Computed values

hydroxylated monoclinic ZrO2(001), with 7.5 bridging OH per nm², surface Zr atom (bonded to 6 O, and to O of the adsorbate; 1.1 Å below the adsorbate-free surface's top heavy atom) beside reacted acetic acid (split into C2H3O2 (on Zr) and H (on O)), coverage 0.93 per nm² by HSE06 ΔSCF on r2SCAN+rVV10 geometries (remark: its lab check passed, but had no case like this; its calibration, in a metal, may not carry over; other products may be lower; less sure for a transition metal in a compound) => core-level Zr 3d5/2 binding energy (from the vacuum level of the adsorbate-free surface, calibrated to one measured line) 187.05 eV